First-principles data

When Sn2AuPd2 in P-3m1, no. 164 is calculated with r2SCAN, the density of states within about 0.2 eV of the Fermi level is 0.289 states/eV per atom.

When Ga3Ru2Ca in P6/mmm, no. 191 is calculated with optB88-vdW, the density of states within about 0.2 eV of the Fermi level is 0.869 states/eV per atom.

When AuTa2Si in P4/mmm, no. 123 is calculated with OFR2, the formation energy is -0.16 eV/atom.

When MgCN2 in R-3m is calculated with GW (G₀W₀@PBEsol), the calculated smallest direct gap is 6.568 eV.

We ran vdW-DF-cx on MoSeTe in R3m, no. 160 (+3% (0001) biaxial strain, out-of-plane dimension fixed) and found that its energy relative to the unstrained cell is 22.50 meV/atom and its mean in-plane stress, positive in tension is 5.161 GPa.

When ZnYP in P-6m2, no. 187 is calculated with optPBE-vdW, the density of states within about 0.2 eV of the Fermi level is 0.152 states/eV per atom, the mean Fermi velocity is 4.576 10⁵ m/s, the Drude plasma energy (mean over directions) is 2.166 eV, the Drude plasma energy (in the basal plane) is 2.166 eV, the Drude plasma energy (along c) is 2.166 eV and the resistivity times mean free path, ρλ (mean over directions) is 64.98 10⁻¹⁶ Ω m².

When AlNO4 in P21, no. 4 is calculated with PBEsol, the static dielectric constant is 6.2.

When AgLiMgO2 in C2/m is calculated with SCAN+rVV10 (remark: doubtful: it includes the strain energy of another functional's geometry), the formation energy is -1.70 eV/atom.